At the r²SCAN level, tetragonal Eu5Ge3 (space group I4/mcm) shows a mean Bader basin volume (Eu) of 24.4 Å³ and a mean Bader basin volume (Ge) of 36.4 Å³.

At the r2SCAN+rVV10 level, monoclinic KSeBr3 (space group P21/m) shows a mean Bader basin volume (K) of 21.6 Å³, a mean Bader basin volume (Se) of 26.3 Å³ and a mean Bader basin volume (Br) of 36.4 Å³.

According to r²SCAN, tetragonal Sc2MnIr3Si4 (space group P-4m2) has a mean Bader basin volume (Sc) of 11.1 Å³, a mean Bader basin volume (Mn) of 11.8 Å³, a mean Bader basin volume (Ir) of 25.7 Å³ and a mean Bader basin volume (Si) of 11.5 Å³.

At the r²SCAN level, monoclinic Na2SbB3O8 (space group P21/c) shows a mean Bader basin volume (Na) of 9.1 Å³, a mean Bader basin volume (Sb) of 8.7 Å³, a mean Bader basin volume (B) of 1.4 Å³ and a mean Bader basin volume (O) of 15.3 Å³.

At the r²SCAN level, Pd5Ag (space group Pmmn) shows a mean Bader basin volume (Pd) of 15.4 Å³ and a mean Bader basin volume (Ag) of 14.8 Å³.

At the r²SCAN level, La2GaSi3 (space group Pmm2) shows a mean Bader basin volume (La) of 23.0 Å³, a mean Bader basin volume (Ga) of 20.8 Å³ and a mean Bader basin volume (Si) of 22.0 Å³.

According to r²SCAN, tetragonal La2RhIn6Sn2 (space group P4/mmm) has a mean Bader basin volume (La) of 23.1 Å³, a mean Bader basin volume (Rh) of 22.0 Å³, a mean Bader basin volume (In) of 25.0 Å³ and a mean Bader basin volume (Sn) of 30.6 Å³.

According to r2SCAN+rVV10, orthorhombic LaYSe3 (space group Pmmn) has a mean Bader basin volume (La) of 22.3 Å³, a mean Bader basin volume (Y) of 14.9 Å³ and a mean Bader basin volume (Se) of 32.3 Å³.

At the r²SCAN level, orthorhombic Y2Ni (space group Pnma) shows a mean Bader basin volume (Y) of 19.1 Å³ and a mean Bader basin volume (Ni) of 32.7 Å³.

At the r2SCAN+U level, monoclinic SrVO(PO4) (space group C2/c) shows a mean Bader basin volume (Sr) of 16.1 Å³, a mean Bader basin volume (V) of 8.4 Å³, a mean Bader basin volume (P) of 2.8 Å³ and a mean Bader basin volume (O) of 14.0 Å³.

According to r2SCAN+rVV10, C19H17Cl2PPd (space group P-1) has a mean Bader basin volume (Pd) of 21.7 Å³, a mean Bader basin volume (C) of 11.7 Å³, a mean Bader basin volume (P) of 9.1 Å³, a mean Bader basin volume (H) of 6.8 Å³ and a mean Bader basin volume (Cl) of 29.2 Å³.

At the r2SCAN+rVV10 level, AgRh2F12 (space group P-1) shows a mean Bader basin volume (Ag) of 14.9 Å³, a mean Bader basin volume (Rh) of 9.5 Å³ and a mean Bader basin volume (F) of 13.5 Å³.

At the r²SCAN level, orthorhombic Y6RuIr5 (space group Immm) shows a mean Bader basin volume (Y) of 13.7 Å³, a mean Bader basin volume (Ru) of 23.7 Å³ and a mean Bader basin volume (Ir) of 26.4 Å³.

At the r²SCAN level, tetragonal CaLa4N4 (space group I4/m) shows a mean Bader basin volume (Ca) of 15.2 Å³, a mean Bader basin volume (La) of 22.8 Å³ and a mean Bader basin volume (N) of 17.8 Å³.

At the r²SCAN level, Y5Si3H (space group P63/mcm) shows a mean Bader basin volume (Y) of 16.8 Å³, a mean Bader basin volume (Si) of 33.1 Å³ and a mean Bader basin volume (H) of 11.1 Å³.

According to r²SCAN, triclinic Mg2Pd13 (space group P-1) has a mean Bader basin volume (Mg) of 5.4 Å³ and a mean Bader basin volume (Pd) of 16.6 Å³.